Simulation summary

MACE-MPA-0 (machine-learned potential) run on Nb3Co4Ge2Si2 [Immm] finished: lowest optical phonon frequency at Γ (imaginary shown as negative) = 92.69 cm-1
r²SCAN run on Ga2Sb4P5As [P3m1], on the lattice of Ga2Al4P5As finished: calculated bandgap energy = 0.0 eV